Simulation summary

When Be5Ti (space group P6/mmm, no. 191) is calculated with r²SCAN, the E_form is -0.21 eV/atom.
We ran PBE on trirutile Ta2MgO6 and found that its E_form is -2.86 eV/atom.
When Rb5LuO8 (space group I-4, no. 82) is calculated with r²SCAN, the E_form is -1.53 eV/atom.
We ran r²SCAN on NaYC2O6 (space group R-3c, no. 167) and found that its E_form is -2.26 eV/atom.
We ran r²SCAN on RuUSi (space group Pnma, no. 62) and found that its E_form is -0.67 eV/atom.
We ran r2SCAN+rVV10 on C15 HfW2 (space group Fd-3m) and found that its E_form is -0.16 eV/atom.
When Mg3(BO3)F3 (space group P63/m) is calculated with r2SCAN+rVV10, the E_form is -3.38 eV/atom.
We ran rev-vdW-DF2 on AcOBr (space group P4/nmm, no. 129) and found that its E_form is -3.13 eV/atom.
When SnRa2 (space group Pnma, no. 62) is calculated with r²SCAN, the E_form is -0.63 eV/atom.
When Cu3I2Cl (space group C2/m, no. 12) is calculated with HSE06+D3, the E_form is -0.35 eV/atom.
We ran r²SCAN on CuCs3O3 (space group Imm2, no. 44) and found that its E_form is -1.13 eV/atom.
As measured, ReK2Br6 (Fm-3m) has a formation enthalpy of -1036 kJ/mol (single crystal, 298 K). When cubic ReK2Br6 is calculated with PBE, the E_form is -0.99 eV/atom.
We ran r²SCAN on AgCuS (space group P213) and found that its E_form is -0.13 eV/atom.
When Ti7Zr6B16 (space group Immm, no. 71) is calculated with r²SCAN, the E_form is -0.88 eV/atom.
We ran r²SCAN on Rb2Hg2InPb (space group C2/m) and found that its E_form is -0.19 eV/atom.
When NiUSb2 (space group P4/nmm, no. 129) is calculated with r²SCAN, the E_form is -0.54 eV/atom.